{"formula": "Ag₂Co₅Cu intermetallic", "sg": "#65", "xc": "DFT (r2SCAN)", "average DOS within approximately ±0.2 eV of the Fermi level [states/eV per atom]": 0.581, "spin polarisation near the Fermi level [%]": -55.31, "maximum spin magnetic moment on a single atom [μB]": 2.004, "atomic orbital magnetic moment (most magnetic element) [μB]": 0.087}
{"formula": "MgTaAg6", "sg": "P4/mmm", "case": "on the lattice of MgTaPd6", "xc": "SevenNet-0 (machine-learned potential)", "elastic stiffness c44 [GPa]": 47.34, "Poisson's ratio νH in the Hill approximation": 0.415, "longitudinal wave speed cL in a polycrystal [km s⁻¹]": 4.636, "vt (polycrystal) [km s⁻¹]": 1.767, "θD from the mean sound velocity [K]": 238.2}
{"formula": "Au₃BiNa₂PRb", "sg": "#160", "xc": "DFT (PBEsol)", "volume [Å³/atom]": 25.5}
{"formula": "magnesium manganese silicide (MgMnSi)", "sg": "#129", "xc": "rVV10", "atomic orbital magnetic moment (most magnetic element) [μB]": 0.032, "Poisson's ratio νH in the Hill approximation": 0.264, "longitudinal wave speed cL in a polycrystal [km s⁻¹]": 6.593, "vt (polycrystal) [km s⁻¹]": 3.732, "θD from the mean sound velocity [K]": 494.9}
{"formula": "La₂O₂Sb₂TiZn", "sg": "#115", "xc": "DFT (PBEsol)", "formation enthalpy [eV per atom]": -1.81}
{"formula": "UCoGa5", "sg": "P4/mmm", "xc": "DFT (LDA)", "average DOS within approximately ±0.2 eV of the Fermi level [states/eV per atom]": 0.619}
{"formula": "DyLi₂Pb intermetallic", "sg": "#225", "case": "on the lattice of DyPd2Pb", "xc": "DFT (r2SCAN)", "calculated electronic band gap [eV]": 0.00}
{"formula": "beryllium zinc lead arsenide (BeZnPb₂As₄)", "sg": "#42", "xc": "hybrid DFT (HSE06)", "calculated electronic band gap [eV]": 0.00}
{"formula": "C₁₂H₂₀CoN₂O₁₂", "sg": "#12", "case": "at 1 GPa", "xc": "vdW-DF-C09", "maximum spin magnetic moment on a single atom [μB]": 2.648}
{"formula": "FeCoNi2", "sg": "Pmm2", "xc": "EAM (force field)", "incompressibility [GPa]": 159}
{"formula": "indium tin sulfide (In₂SnS)", "sg": "#122", "case": "+3% biaxial strain in the (001) plane", "xc": "hybrid DFT (HSE06)", "calculated electronic band gap [eV]": 0.00}
{"formula": "Ti₄VGa₃ intermetallic", "sg": "#139", "xc": "DFT (PBEsol)", "G_Hill [GPa]": 53.23, "Young's modulus (Voigt–Reuss–Hill average) [GPa]": 141.5, "elastic stiffness c11 [GPa]": 239.3, "elastic stiffness c12 [GPa]": 44.91, "elastic stiffness c13 [GPa]": 127.5, "elastic stiffness c33 [GPa]": 163.6}
{"formula": "C4H6O2S2", "sg": "P-1", "xc": "r2SCAN+D4", "formation enthalpy [eV per atom]": -0.41}
{"formula": "NaAlSiTe4", "sg": "I-4", "xc": "vdW-DF-C09", "remark": "without LO-TO splitting", "highest-frequency Γ mode without LO–TO splitting [cm-1]": 362}
{"formula": "barium tantalum oxide (BaTa₇O₉)", "sg": "#123", "xc": "DFT (r2SCAN)", "formation enthalpy [eV per atom]": -2.50}
{"formula": "ordered Sn₀.₅Ge₃.₅C", "sg": "#119", "case": "-0.75% uniaxial strain along [100]", "xc": "DFT (PBEsol)", "E(ε) − E(0) [meV/atom]": 0.481, "σ_uniaxial (tensile > 0) [GPa]": -0.975}